First-principles data

[LDA] Al4C2Ge (R3m), at 3 GPa (remark: doubtful: the k-mesh, or the interpolation on it, may be too coarse): D(EF) = 0.252 states/eV per atom
[PBE+U] LaCoO3 (Imma, orthorhombic), FM ordering: D(EF) = 0.235 states/eV per atom, degree of spin polarisation around EF = 3.52 %, highest spin magnetic moment among all atomic sites = 3.087 μ_B
[PBE] rock salt CdTe: D(EF) = 0.517 states/eV per atom, average electron speed at the Fermi level = 4.887 10⁵ m/s, Voigt–Reuss–Hill shear modulus = 18.81 GPa, E_VRH = 49.77 GPa, E − EWZ = 174.8 meV per atom, ν_VRH = 0.323; vs observed: CdTe (F-43m): shear modulus 13.9 GPa (polycrystal); CdTe (zincblende, F-43m): Young's modulus 37 GPa, Poisson's ratio 0.41
[LDA+SOC] TiNb (Cmmm): D(EF) = 1.754 states/eV per atom, average electron speed at the Fermi level = 3.499 10⁵ m/s
[PBEsol] Sr2ZrRuO6 (P4/mmm, tetragonal) (remark: not the ground state): D(EF) = 0.409 states/eV per atom, degree of spin polarisation around EF = 12.55 %, highest spin magnetic moment among all atomic sites = 0.511 μ_B
[revPBE] Ga2NP (P3m1, trigonal), (0001) biaxial strain, ε = +1.5%: D(EF) = 0.087 states/eV per atom
[PBE] PtNiSi2 (Pmc2_1, orthorhombic), under uniaxial strain of +2% in the [010] direction, other dimensions fixed: D(EF) = 0.284 states/eV per atom, energy relative to the unstrained structure = 4.107 meV per atom, uniaxial stress (tension positive) = 4.652 GPa
[r2SCAN+SOC] Ga2SbBi (R3m, rhombohedral): D(EF) = 0.033 states/eV per atom
[r2SCAN] MnFeBr4, 2D form: D(EF) = 0.909 states/eV per atom, degree of spin polarisation around EF = -100 %, highest spin magnetic moment among all atomic sites = 4.461 μ_B
[r2SCAN] Nb3CrN4 (Imm2), -1% biaxial strain in the (010) plane: D(EF) = 0.338 states/eV per atom, energy relative to the unstrained structure = 4.686 meV per atom, direction-averaged in-plane stress σip (positive for tension) = -7.483 GPa
[AM05] HfTiN2 (P-3m1, trigonal), at the lattice parameters of HfMoN2: D(EF) = 0.560 states/eV per atom, average electron speed at the Fermi level = 4.080 10⁵ m/s
[PBE] VRuO4 (Cmmm, orthorhombic), uniaxial [001] strain of -2.4%: D(EF) = 0.562 states/eV per atom, energy relative to the unstrained structure = 4.746 meV per atom, uniaxial stress (tension positive) = -6.599 GPa
[PBEsol+SOC] Nb (Im-3m, cubic): D(EF) = 1.469 states/eV per atom, average electron speed at the Fermi level = 5.880 10⁵ m/s
[RPBE] RbYCr2O6 (P4/mmm), -3.6% uniaxial strain along [100], other dimensions held: D(EF) = 0.410 states/eV per atom, degree of spin polarisation around EF = 100 %, highest spin magnetic moment among all atomic sites = 1.874 μ_B
[PBEsol] V2CO (R-3m): D(EF) = 0.514 states/eV per atom, average electron speed at the Fermi level = 4.250 10⁵ m/s
[PBEsol] Ti3W3SiGe2 (P-62m): D(EF) = 0.862 states/eV per atom
[r2SCAN+rVV10] Ti2TaNbSi2Ge2 (Pmm2), +2% biaxial strain in the (010) plane: D(EF) = 0.428 states/eV per atom
[PBEsol] MoP (P6_3/mmc, hexagonal): D(EF) = 0.436 states/eV per atom, average electron speed at the Fermi level = 5.987 10⁵ m/s
[r2SCAN] Co2ZrSi2 (I4/mmm, tetragonal), (001) biaxial strain, ε = +1.5%: D(EF) = 0.468 states/eV per atom
[PBE] TiTaO4 (Cmmm, orthorhombic): D(EF) = 0.528 states/eV per atom, degree of spin polarisation around EF = 66.25 %, highest spin magnetic moment among all atomic sites = 0.508 μ_B, energy relative to the Cmc21 phase = -141.7 meV per atom
[PBE] PtNi3Ge4 (Pm, monoclinic), +4.5% (001) biaxial strain, out-of-plane dimension fixed: D(EF) = 0.366 states/eV per atom, energy relative to the unstrained structure = 50.89 meV per atom, direction-averaged in-plane stress σip (positive for tension) = 11.26 GPa
[PW91] HfN (P6_3/mmc, hexagonal): D(EF) = 0.277 states/eV per atom
[RPBE] In2CS (R-3m, rhombohedral): D(EF) = 0.232 states/eV per atom, average electron speed at the Fermi level = 5.999 10⁵ m/s
[PBEsol] BaSnO2S (P4/mmm), at 10 GPa: D(EF) = 0.055 states/eV per atom
[vdW-DF2] Ga2HgSn (Cm, monoclinic), at the lattice parameters of HgPb2Sn: D(EF) = 0.498 states/eV per atom
[PBEsol+D3] Au2ZnSnTe4 (I-42m, tetragonal): D(EF) = 0.211 states/eV per atom
[PW91] rock-salt InN (Fm-3m), +2.25% shear strain between [110] and [001]: D(EF) = 0.012 states/eV per atom, energy relative to the unstrained structure = 2.389 meV per atom, shear stress component = 2.620 GPa
[PBE+D3(BJ)] 3R-NbS2 (R3m, rhombohedral): D(EF) = 0.900 states/eV per atom, average electron speed at the Fermi level = 2.602 10⁵ m/s
[PBEsol] Al2Ga2N3As (Cm): D(EF) = 0.074 states/eV per atom
[PBEsol] Pb2HfNbO6 (P4/mmm, tetragonal), uniaxial [001] strain of +0.5%: D(EF) = 0.406 states/eV per atom, energy relative to the unstrained structure = 0.230 meV per atom, uniaxial stress (tension positive) = 1.366 GPa
[LAK] cubic TaC, uniaxial [111] strain of +0.75%: D(EF) = 0.302 states/eV per atom, average electron speed at the Fermi level = 10.43 10⁵ m/s
[LDA] theta-TaN: D(EF) = 0.034 states/eV per atom